Crystal, Space group, Case, Method, Calculated band gap [eV]
C₁₀H₁₂Cl₂AgN₄O₂, P-1, at 1.5 GPa, HSE06+D3(BJ), 0.0
GaInSSe, R3m, -, evGW@r2SCAN, 1.9